{"formula": "otherwise unpassivated InSb(110) surface", "case": "reaction C(CH3)3* → H* + CH2C(CH3)2(g) (β-hydride elimination; the group's β H atom goes to the In atom that bore the alkyl) at two bonded surface atoms (In-C(CH3)3 and bare Sb), A = 1.80 nm² per surface cell", "xc": "r2SCAN+rVV10", "H-In bond length of the newly formed bond in the product [Å]": 1.74}